First-principles data

crystal & system & method & remark & ε_∞ (mean) \\
\hline
P21/c monoclinic phase of Hf₀.₂₅Zr₀.₇₅O₂ with Sr dopants at 3.12% of cation sites and charge-neutralizing O vacancies at 1.56% of sites & zero stress, one Zr₂₄Hf₇SrO₆₃ special quasirandom structure (SQS) & r2SCAN+rVV10 & not checked against measurements & 4.76 \\
polar o-Hf₀.₅Zr₀.₅O₂ with 18.8% of the cations replaced by Eu and 4.69% of the O sites left vacant as compensation & zero stress, one Hf₁₃Zr₁₃Eu₆O₆₁ special quasirandom structure (SQS) & HSE & not checked against measurements; the polar phase is strongly distorted; a more distorted form of the stress-free polar phase is lower & 4.38 \\
P21/c monoclinic phase of ZrO₂ with La dopants on 3.12% of cation sites and Nb co-dopants on 3.12% & zero stress, one Zr₃₀LaNbO₆₄ special quasirandom structure (SQS) & r²SCAN & not checked against measurements & 4.90 \\
t-phase Hf₀.₅Zr₀.₅O₂ (space group P42/nmc) with 18.8 cation% Sn & zero stress, one Hf₁₃Zr₁₃Sn₆O₆₄ special quasirandom structure (SQS) & r²SCAN & not checked against measurements; the tetragonal cell is distorted, and is tetragonal only on average & 4.75 \\
Lu-doped, O-deficient tetragonal HfO₂ (P42/nmc) with Lu on 12.5% of cation sites and compensating vacancies on 3.12% of O sites & zero stress, one Hf₂₈Lu₄O₆₂ special quasirandom structure (SQS) & LDA & not checked against measurements & 5.10 \\
Sr-doped, O-deficient tetragonal HfO₂ (P42/nmc) with Sr on 3.12% of cation sites and compensating vacancies on 1.56% of O sites & epitaxially strained to the (111) plane of the polar phase at +1% biaxial strain, in its own lowest-energy orientation, single Hf₃₁SrO₆₃ SQS & r2SCAN+rVV10 & not checked against measurements; the tetragonal cell is distorted, and is tetragonal only on average & 4.67 \\
monoclinic (P21/c) ZrO2 with Al on 12.5% of the cation sites and Mo on 6.25% of the cation sites & stress-free, one quasi-random Zr26Al4Mo2O64 cell & GGA-PBEsol & not checked against measurements & 5.33 \\
polar o-phase HfO₂:Ce (12.5% of cations) with the Ce atoms clustered on neighbouring sites & σ = 0, Hf₂₈Ce₄O₆₄ supercell & LDA & not checked against measurements & 5.51 \\
HfO₂ with the monoclinic P21/c structure and 6.25% cationic substitution by Ce & zero stress, one Hf₃₀Ce₂O₆₄ special quasirandom structure (SQS) & r²SCAN & not checked against measurements & 4.68 \\
polar orthorhombic (Pca21) HfO2 with Al on 6.25% of the cation sites and compensating vacancies on 1.56% of the O sites, with the dopants filling adjacent cation planes in turn, normal to the polar phase's c axis & stress-free, Hf30Al2O63 cell & GGA-PBEsol & not checked against measurements & 5.01 \\
monoclinic (P21/c) Hf0.5Zr0.5O2 with Nd on 12.5% of the cation sites and compensating vacancies on 3.12% of the O sites & stress-free, one quasi-random Hf14Zr14Nd4O62 cell & GGA-PBEsol & not checked against measurements & 5.02 \\
polar Pca2₁ phase of HfO₂ with 12.5 cat.% Lu and 12.5 cat.% Ta & zero stress, one Hf₂₄Lu₄Ta₄O₆₄ special quasirandom structure (SQS) & LDA & not checked against measurements & 5.24 \\